[r2SCAN+rVV10] Fm-3m Au(111) on I-42m Ag2BaGeS4(100), fit 2: smallest cross-interface atomic separation = 2.42 angstrom, interface dipole potential = 0.0380 eV
[r2SCAN+rVV10] monolayer PdSe2 on Ag(111): work per unit area to rigidly separate the interface = 0.927 J m⁻², height of the monolayer above the substrate surface = 2.40 angstrom, work function Φ of the contact = 4.55 eV, vacuum level shift on adding the 2D layer = 0.127 eV
[r2SCAN+rVV10] vertical PbI2/PtSeS heterostructure of monolayers: Eb = 10.7 meV/Å², vdW gap width = 3.55 angstrom, interface dipole energy = -0.120 eV
[r2SCAN+rVV10 with HSE06 band edges] NbRh3(100) (Pm-3m)/Ba3In2O6(001) (I4/mmm) stack (remark: this method failed a lab check: a barrier's change between two metals on one substrate): Schottky barrier height for electrons = 0.313 eV, Schottky barrier height for holes = 1.80 eV
[r2SCAN+rVV10] Na(110) (Im-3m) on a TbHg(110) (Pm-3m) substrate: work of separation = 0.930 J m⁻², smallest cross-interface atomic separation = 3.21 angstrom, work function difference (film minus the substrate) = -0.886 eV
[r2SCAN with HSE06 band edges] W on ZnS(110) (remark: this method failed a lab check: a barrier's change between two contacts on one III–V crystal; this method failed a lab check: a barrier's change between two nitrides or other such compounds on Si or Ge): Schottky barrier height for electrons = 1.46 eV, Schottky barrier height for holes = 1.90 eV
[r2SCAN+rVV10 with HSE06 band edges] Pd(110) (Fm-3m)/MgTe2O5(010) (Pbcn) stack (remark: this method failed a lab check: a barrier's change between two metals on one substrate): Schottky barrier height for electrons = 1.72 eV, Schottky barrier height for holes = 1.56 eV
[r2SCAN+rVV10 with HSE06 band edges] LaFeO3(110) (Pnma)/NaBiO3(0001) (R-3) heterojunction: valence-band edge of the film above that of the substrate = 1.71 eV, conduction-band edge of the film above that of the substrate = 2.73 eV
[r2SCAN+rVV10] LaMg(110) (Pm-3m) on a ZnGeAs2(110) (I-42d) substrate (remark: this method failed a lab check: work of separation): work of separation = 2.21 J m⁻²
[r2SCAN+rVV10 with HSE06 band edges] F-43m ZnSe(110) on P4/nmm BaHCl(001): valence-band edge of the film above that of the substrate = 0.483 eV, conduction-band edge of the film above that of the substrate = -1.61 eV
[r2SCAN+rVV10] TaSe3(001) (P2_1/m) on a TiN(100) (Fm-3m) substrate: work of separation = 0.968 J m⁻², smallest cross-interface atomic separation = 2.62 angstrom, work function difference (film minus the substrate) = 2.86 eV
[r2SCAN+rVV10] AuSn(0001) (P6_3/mmc) on a Ti2O(0001) (P-3m1) substrate, coincidence cell 2: work of separation = 3.05 J m⁻², smallest cross-interface atomic separation = 2.64 angstrom, work function difference (film minus the substrate) = -0.459 eV
[r2SCAN+rVV10] LaZn5(0001) (P6/mmm) on a NdZn(111) (Pm-3m) substrate: work of separation = 2.80 J m⁻², smallest cross-interface atomic separation = 2.68 angstrom, work function difference (film minus the substrate) = 2.31 eV
[r2SCAN+rVV10 with HSE06 band edges] VTc(110) (Pm-3m)/In2O3(110) (Ia-3) stack (remark: this method failed a lab check: a barrier's change between two metals on one substrate): Schottky barrier height for electrons = -0.543 eV, Schottky barrier height for holes = 3.15 eV
[r2SCAN+rVV10] Mo3B2(110) (P4/mbm) on a MnTe(10-10) (P6_3/mmc) substrate: smallest cross-interface atomic separation = 2.75 angstrom, interface dipole potential = -0.378 eV
[r2SCAN+rVV10] Au(111)/Si-terminated X1 oxyorthosilicate-type La2SiO5(010): interfacial spacing d = 2.16 angstrom
[r2SCAN+rVV10] SnSe2(0001) (P-3m1) on a Ge(100) (Fd-3m) substrate, coincidence cell 2: smallest cross-interface atomic separation = 2.46 angstrom, interface dipole potential = 0.888 eV
[r2SCAN+rVV10 with HSE06 band edges] Ba2BiSbO6(11-20) (R-3)/InP(110) (F-43m) heterojunction: valence-band edge of the film above that of the substrate = -0.915 eV, conduction-band edge of the film above that of the substrate = 0.404 eV
[r2SCAN+rVV10] TiAl3(112) (I4/mmm) on a ZnSiN2(010) (Pna2_1) substrate (remark: this method failed a lab check: work of separation): work of separation = 2.54 J m⁻²
[r2SCAN+rVV10 with HSE06 band edges] TiO2(110) (P4_2/mnm)/Si(111) (Fd-3m) heterojunction: valence-band edge of the film above that of the substrate = -2.83 eV, conduction-band edge of the film above that of the substrate = -0.573 eV; vs expt.: the interface of Si with TiO2 (amorphous): conduction band offset = 0.1 eV (TiO2's edge is the higher, film); the interface of Si with TiO2 (anatase): valence band offset = 1 eV (Si's edge is the higher, film, amorphous interfacial layer present, temperature-dependent leakage current)
[r2SCAN+rVV10] LaMg(110) (Pm-3m) on a CoSn(10-10) (P6/mmm) substrate: work of separation = 2.52 J m⁻², smallest cross-interface atomic separation = 2.17 angstrom, work function difference (film minus the substrate) = -1.09 eV
[r2SCAN] rubidium scandium oxide (RbScO2) (P6_3/mmc): bulk elastic modulus = 106 GPa
[r2SCAN+rVV10 with HSE06 band edges] GaP(110) (F-43m)/PbS(100) (Fm-3m) heterojunction: valence-band edge of the film above that of the substrate = -0.386 eV, conduction-band edge of the film above that of the substrate = 1.38 eV
[r2SCAN+rVV10 with HSE06 band edges] CdBr2 on WTeS: conduction-band edge of the top layer above that of the bottom layer = 0.873 eV
[r2SCAN+rVV10] I4/mmm In(101) on Pm-3m LaB6(111): work of separation = 1.02 J m⁻², smallest cross-interface atomic separation = 2.60 angstrom, work function difference (film minus the substrate) = -0.00731 eV
[r2SCAN+rVV10] BaCu2S2(100) (Pnma) on a BaNb2O6(010) (C222_1) substrate: work of separation = 1.06 J m⁻², smallest cross-interface atomic separation = 2.58 angstrom, interface dipole potential = -0.414 eV
[r2SCAN+rVV10 with HSE06 band edges] Nb4N5(100) (I4/m)/BiSe2(10-1) (C2/m) stack (remark: this method failed a lab check: a barrier's change between two metals on one substrate): Schottky barrier height for holes = 0.760 eV
[r2SCAN+rVV10] Bi2O2Se(103) (I4/mmm) on a Bi2GeTe4(0001) (R-3m) substrate: work of separation = 0.366 J m⁻², smallest cross-interface atomic separation = 3.22 angstrom, interface dipole potential = 0.0136 eV
[r2SCAN+rVV10] orthorhombic ZnGeN2 (Pna21): net spin moment = 0.00 μB per atom
[r2SCAN+rVV10 with HSE06 band edges] Nb(110) (Im-3m)/LaScO3(001) (Pnma) stack, coincidence cell 2 (remark: this method failed a lab check: a barrier's change between two metals on one substrate): Schottky barrier height for electrons = 1.47 eV, Schottky barrier height for holes = 4.37 eV
[r2SCAN+rVV10] Co2MnSi(211) (Fm-3m) on an As2Te3(100) (C2/m) substrate (remark: this method failed a lab check: work of separation): work of separation = 1.62 J m⁻²
[r2SCAN+rVV10] Se(10-10) (P3_121) on a BiVO4(110) (C2/c) substrate: work of separation = 0.324 J m⁻², smallest cross-interface atomic separation = 2.97 angstrom, interface dipole potential = -0.145 eV